Simulation summary

WMoSSe$_{3}$ (P3m1), +2% biaxial strain in the (0001) plane by GFN1-xTB (tight binding) -> computed band gap 1.0 eV
ordered W$_{0.5}$Mo$_{1.5}$N (C2/m), -1% biaxial strain in the (010) plane by r2SCAN -> unit-cell edge length a 9.103 Å, b-axis length 4.267 Å, c 8.319 Å, density 11.54 g cm⁻³, avg. NN distance r$_{NN}$ 2.106 Å, shortest N nearest-neighbour distance 2.092 Å
FeO (I$\bar{4}$m2) by HSE06 -> net magnetization 0.0 Bohr magnetons per atom
TiVO$_{4}$, 2D sheet, +0.8% biaxial strain in its plane by LDA (VWN) -> net magnetization 0.2 Bohr magnetons per atom